First-principles data

Task: estimate the DFT (PBE) result for monoclinic ZrSiO4 in P2 (remark: doubtful: it includes the strain energy of another functional's geometry).
Answer: formation enthalpy -3.0 eV/atom
Experiment gives ZrSiO4 (zircon, I41/amd) a formation enthalpy of -2023.8 kJ/mol, or -3.4959 eV/atom (298 K).